Calculated properties

HSEsol run on Nd3Ni13B2 (neodymium nickel boride) in No. 191 finished: unit cell dimension a = 4.932 Å, cell parameter along the c axis = 10.897 Å [experiment: a = 5.026, c = 10.959 Å (298 K)]
vdW-DF-cx run on Ca2MgSi2O7 in P-421m finished: unit cell dimension a = 7.831 Å, cell parameter along the c axis = 4.988 Å [experiment: a = 7.829, c = 5.005 Å (akermanite, synthetic)]